[r2SCAN meta-GGA] V_O with 2 added F near the a-Al₂O₃/a-In₃GaZn₂O₈ interface, within non-crystalline In₃GaZn₂O₈, 0.4 Å from interface no. 1 (remark: one site in one model; a lower structure may be missing; not checked against measurements): binding energy (positive if bound) relative to 2 separate atoms of interstitial F 5.9 Å into the amorphous In3GaZn2O8 (Fermi level at the VBM of amorphous In3GaZn2O8) = 0.89 eV, binding energy (positive if bound) relative to 2 separate atoms of interstitial F 5.9 Å into the amorphous In3GaZn2O8 (Fermi level at mid-gap of amorphous In3GaZn2O8) = 0.89 eV, binding energy (positive if bound) relative to 2 separate atoms of interstitial F 5.9 Å into the amorphous In3GaZn2O8 (Fermi level at the CBM of amorphous In3GaZn2O8) = 0.89 eV